* a 6-atom Ag cluster on TiN(111), with a full layer of F in the places of the next N, lowest form found, unreacted with the surface: RPBE (remark: the same calculation in r2SCAN+rVV10 missed its lab check; a larger cell may hold a lower, longer shape; the program warned about an electronic state; an idealized termination) energy to detach one atom as an isolated adatom 1.97 eV
* a 5-atom Mo cluster on bare α-MoO3(010), lowest form found, unreacted with the surface: r2SCAN+rVV10 (remark: this method missed its lab check; an atom lies within the surface; a larger cell may hold a lower, longer shape; the program warned about an electronic state) energy to detach one atom as an isolated adatom -0.02 eV
* a 4-atom Al cluster on bare GaAs(110), lowest form found, unreacted with the surface: r2SCAN+rVV10 (remark: this method missed its lab check; may include a change of the surface itself; an atom lies within the surface; the flat form isn't level) energy to detach one atom as an isolated adatom 1.29 eV
* a 6-atom Ir cluster on monolayer MoS2, lowest form found, unreacted with the surface: rev-vdW-DF2 (remark: the same calculation in r2SCAN+rVV10 missed its lab check; the program warned about an electronic state) energy to detach one atom as an isolated adatom 2.24 eV